| formula | space group | measured | functional | magnetic moment per atom [Bohr magnetons per atom] |
|---|---|---|---|---|
| C₁₀H₁₀BCl₃CuF₄N₂S₂ | P1̄, #2 | - | r2SCAN+rVV10 | 0.0 |
| NiPt9Al2 | P4/mmm | - | r²SCAN | 0.2 |
| CsMnSe₂ | C2/c, #15 | - | r2SCAN+rVV10 | 0.0 |
| Fr2NpBr6 | Fm-3m | - | r2SCAN+rVV10 | 0.0 |
| SrFeZnP | P4/nmm, #129 | - | r2SCAN+rVV10 | 0.0 |
| NaLiNpSe₃ | P2₁/m, #11 | - | r2SCAN+rVV10 | 0.0 |
| Fe₃Ni₁₂Zn | P4/mmm, #123 | - | r²SCAN | 1.1 |
| BaCaZn | I4mm, #107 | - | r²SCAN | 0.0 |
| Rb₂Ag(CO₃)₂ | C2/m, #12 | - | r²SCAN | 0.0 |
| B2 EuSe | - | EuSe (Fm-3m): saturation moment per atom 3.35 μB (0 K) | r2SCAN+rVV10 | 3.5 |
| TlSr₂YCu₂O₇ | P4/mmm, #123 | - | r²SCAN | 0.0 |
| AgNiCrF6 | P-31c | - | r2SCAN+U | 0.1 |